DFT results

crystal, case, theory, remark, result
gaseous tetrachlorooxotungsten (WOCl4), "Cl atom (bonded to W; one of 4 alike), isolated gas-phase molecule", r²SCAN+rVV10, -, d(Cl–W) 2.29 Å
clean (110)-oriented RuAl surface, "Cl atom (in Cl3OW; bonded to W, and to Ru of the surface) of reacted WOCl4 (split into Cl3OW (on Al and Ru) and Cl (on Al and Ru)), coverage = 1.00/nm2", r²SCAN+rVV10, other products may be lower, d(Cl–W) 2.34 Å; adsorbate–substrate bond distance d(Cl–Ru) 2.45 Å; z coordinate relative to the highest non-hydrogen atom of the slab without adsorbate 2.6 Å
Ru(0001) with a quarter monolayer of atomic oxygen adsorbed at hcp hollows in a (2×2) arrangement, "Cl atom (in Cl3OW; bonded to W) of reacted WOCl4 (split into Cl3OW (on O and Ru) and Cl (on Ru)), coverage = 0.99/nm2", r²SCAN+rVV10, other products may be lower, d(Cl–W) 2.30 Å; z coordinate relative to the highest non-hydrogen atom of the slab without adsorbate 3.2 Å